DFT results

MACE-MPA-0 (machine-learned potential) predicts that Fe3Ru5 (P2/m) has an atomic volume of 13 A^3/atom.